Calculations on tetragonal ScZrSi2Bi2 (P4mm) with r2SCAN yield a heat of formation of -0.41 eV atom⁻¹.
Calculations on cubic ScIrRh6 (Fm-3m) with r2SCAN yield a heat of formation of -0.39 eV atom⁻¹.
Calculations on tetragonal PdRh2 (I4/mmm) with TM yield a heat of formation of 0.06 eV atom⁻¹.
Calculations on tetragonal NaZnP (P4/nmm) with r2SCAN yield a heat of formation of -0.53 eV atom⁻¹.
Calculations on tetragonal Zr2WIn (P4/mmm) with HSE06 yield a heat of formation of -0.17 eV atom⁻¹.
With rVV10, we obtain for tetragonal VMnSe2 (P-4m2) a heat of formation of -0.45 eV atom⁻¹.
Calculations on Mg3Cd3S4Te2 (P3m1) with PBEsol yield a heat of formation of -0.81 eV atom⁻¹.
Calculations on Al3InPAsSb2 (Cm) with r2SCAN yield a heat of formation of -0.35 eV atom⁻¹.
Calculations on Na2SnZrS4 (P2/m) with PBEsol yield a heat of formation of -1.23 eV atom⁻¹.
Calculations on ZrTaS4 (Cm) with r2SCAN-L (remark: doubtful: it includes the strain energy of another functional's geometry) yield a heat of formation of -1.32 eV atom⁻¹.
With LDA, we obtain for rhombohedral KMg2Cd2P3 (R-3m) a heat of formation of -0.41 eV atom⁻¹.
Calculations on trigonal Ba2SrSb2 (P-3m1) with r2SCAN yield a heat of formation of -1.24 eV atom⁻¹.